crystal; symmetry; functional; theoretical bandgap energy [eV]
MnSTe; Pca2₁, orthorhombic; DFT-HSE06; 0.00